## single Ir interstitial in amorphous SiO2 containing one OH group for every six Si atoms, charge state +1, ground-state site in each structural model, averaged over models
r2SCAN results
remark: this method missed its lab check; the glass is a bond-switching model
nearest-neighbor distance of Ir: 1.54 Å